Calculated properties

Formula  Space group  System  Functional  Remark  Result
Na5AuCl4  C2/m  -  HSE06  -  computed bandgap energy 3.25 eV
InCoF6  R-3  Pb substituting for In, 1 in 4  r²SCAN+rVV10  doubtful: the run may have ended in a false, metastable or unconverged electronic or spin state  substitutional energy 1.49 eV
Sr6In2NF  Fm-3m  Ga incorporated on the In sublattice, 1/8 substitution  r²SCAN  -  cell parameter a 10.56 angstrom; mean dopant–neighbour distance over the 12 closest atoms 3.711 angstrom; change in average atomic volume -0.520 %
Co3Si  P63/mmc  Cd substituting for Co, 1 in 18  HSE06  -  near-Fermi-level density of states (DOS, window half-width ≈ 0.4 eV) 0.427 states/eV per atom
TiNiAl5  Cm  -  HSE06  -  near-Fermi-level density of states (DOS, window half-width ≈ 0.4 eV) 0.369 states/eV per atom
TiNiSi4  C2/m  neutral Si on the Ni site, simulation box of 36 atoms  PBEsol  -  near-Fermi-level density of states (DOS, window half-width ≈ 0.4 eV) 0.418 states/eV per atom
(11-20) CsCO3 surface  R-3c  8.9 Å thick film  r²SCAN+D3(BJ)  -  surface energy per unit area 0.20 J/m2
MgBi2F12  P-1  O incorporated on the F sublattice (site 4 of 6), 1/24 substitution  rVV10  -  substitutional energy 3.33 eV
(1 0 0) HfCo2Al5 surface  I4/mmm  3.9 Å thick film  r²SCAN  -  surface energy per unit area 2.25 J/m2
(11-20) CsRhSe2 surface  P-3m1  9.7 Å thick film  r²SCAN+D3(BJ)-ATM  -  CBM depth below vacuum 2.64 eV
B2 TiRu  Pm-3m  (110) surface, 10.8 Å film  r²SCAN  -  avg. NN distance rNN 2.604 angstrom; height difference between the highest and lowest nuclei in the film 8.717 angstrom; shortest nearest-neighbor distance 2.526 angstrom
LuScAg4O8  I-4  -  TM  doubtful: it includes the strain energy of another functional's geometry  E_mix (ref. ScAg2O4 and LuAg2O4, both I41/a) 1.454 meV atom⁻¹
(0 1 0) Zr3Ti2N5 surface  Immm  6.7 Å thick film  SOGGA  doubtful  near-Fermi-level density of states (DOS, window half-width ≈ 0.2 eV) 0.446 states/eV per atom
(1 0 0) PuOBr surface  P4/nmm  4.0 Å thick film  optPBE-vdW  -  net spin moment 1.67 μB per atom
Ta2Nb2SeS11  Pm  -  r²SCAN+rVV10  doubtful: it includes the strain energy of another functional's geometry  E_mix (ref. Ta4SeS11 and Nb4SeS11, both Pm) -0.950 meV atom⁻¹
Cd3ZnS2Te2  Pm  neutral Cd vacancy (site 1 of 3), simulation box of 32 atoms  r²SCAN  -  computed maximum gap around the Fermi energy 1.334 eV; computed gap between the highest occupied and lowest unoccupied levels 0.000 eV
Mg3Y3Pd2Au  P-62m  -  PBEsol  -  bulk elastic modulus 78 GPa
Y2AgGa9  P4/mmm  neutral Ag-on-Y antisite, 24-atom cell, from the pure elements  r²SCAN  -  defect formation energy 2.76 eV
(11-20) In2AlN3 surface  P-3m1  9.4 Å thick film  HSE06  -  computed smallest direct gap 0.217 eV
rock-salt InTe  -  neutral In vacancy, In-rich environment, 32 atoms per supercell  PBEsol  -  defect formation energy 0.48 eV
PdNi2S4  I41/amd  -  MN12-SX  -  near-Fermi-level density of states (DOS, window half-width ≈ 0.4 eV) 0.329 states/eV per atom
MgCdZn2Se4  P3m1  neutral Mg on the Cd site, pure-element reservoirs, 32-atom supercell  r²SCAN  -  defect formation energy -1.48 eV
La3GeN  -  thin film exposing the (100) face, ≈10-Å-thick layer, indices in the ordered crystal's lattice basis  LDA  -  near-Fermi-level density of states (DOS, window half-width ≈ 0.2 eV) 0.814 states/eV per atom
(1 0 0) TaWO4 surface  Pmn21  4.1 Å thick film  PBEsol  -  surface energy per unit area 1.81 J/m2
Sn5Ge11  P1  neutral Ge vacancy (site 11 of 11), 48-atom cell  HSE06  doubtful  near-Fermi-level density of states (DOS, window half-width ≈ 0.4 eV) 0.145 states/eV per atom
Cd2HgSeTe2  P3m1  neutral Hg vacancy (site 1 of 2), 36-atom cell, from the pure elements  TM  doubtful: it includes the strain energy of another functional's geometry  defect formation energy 1.53 eV
Ag8Al7Sn  Cm  two solute atoms far from each other  PET-OMAD-S (machine-learned potential)  -  pairwise interaction energy ΔE_int (positive = repulsive) -0.197 eV
Sn7ZnO8  Amm2  -  HSE06+D3(BJ)  -  computed maximum gap around the Fermi energy 1.195 eV; computed gap between the highest occupied and lowest unoccupied levels 1.195 eV
Y4ScSe7  Cm  neutral Se vacancy (site 4 of 7), simulation box of 36 atoms  SOGGA  -  near-Fermi-level density of states (DOS, window half-width ≈ 0.4 eV) 0.305 states/eV per atom
Sr3PbTe4  P4/mmm  -  LDA  -  me* 0.16 m_e
NbSnPt2S8  C2/m  neutral Sn interstitial, 24-atom cell  optB88-vdW  doubtful: the average over energy may be far from the value at the Fermi level itself, and can even change the other way  near-Fermi-level density of states (DOS, window half-width ≈ 0.4 eV) 0.315 states/eV per atom
Sc2S3  Fddd  (001) surface, 16.4 Å film  r²SCAN+D3(BJ)  -  E_vac − E_VBM 5.72 eV